Calculated properties

1. a free-standing (100) film of 8 cation layers cut from tetragonal (P42/nmc) ZrO2, indexed on a 3.6 × 3.6 × 5.2 Å cell, with 1 H2O taken up on each face per 37 Å² cell: PBEsol on r2SCAN+rVV10 geometries (remark: the same calculation in r2SCAN+rVV10 missed its lab check; it may have no barrier to the lower form; rough, as the bare film leaves this phase; only metastable) binding energy per adsorbed H2O relative to the pristine film (negative for favorable binding) -1.196 eV
2. unsupported 8-cation-layer HfO2 (112) slab cleaved from the tetragonal P42/nmc phase, reference cell for hkl: 3.6 × 3.6 × 5.2 Å, adsorbate loading per face: 5 H2O per 36 Å²: PBEsol on r2SCAN+rVV10 geometries (remark: the same calculation in r2SCAN+rVV10 missed its lab check; the film left that phase as it relaxed, and what it became depends on the search) binding energy per adsorbed H2O relative to the pristine film (negative for favorable binding) -1.354 eV
3. freestanding (011)-oriented Hf0.5Zr0.5O2 thin film 12 cation layers thick, cut from the ferroelectric orthorhombic Pca2_1 phase, polarization along c, alternating Hf and Zr planes, 1 F⁻ adsorbed on the positive surface and as many O replaced by F on the negative surface per 37 Å² cell: LDA on r2SCAN+rVV10 geometries (remark: not checked against measurements; rough, as the bare film leaves this phase) total-energy change from the pristine slab per charge pair introduced at the surfaces, with HF as reactant and H2O as product (negative = exothermic) -2.696 eV